Simulation summary

Mo2Ta2S5Se3 (space group P3m1, trigonal), P = 3 GPa by r2SCAN+D3(BJ) => volume per atom 18.4 Å³ per atom
BaAl2In2O7 (space group P63/m, hexagonal), P = 4.5 GPa by MACE-MPA-0 (machine-learned potential) => bulk modulus B_0 142 GPa